{"compound": "VS", "space_group": "P2/c", "method": "r2SCAN+rVV10", "maximum local magnetic moment [μ_B]": 2.31, "magnetisation μ0M [T]": 0.00, "energy of the lowest non-ferromagnetic order relative to the ferromagnetic state [meV per magnetic atom]": -314}
{"compound": "chalcopyrite MgSnP2", "method": "QSGW", "smallest direct gap from quasiparticle self-consistent GW [eV]": 2.51}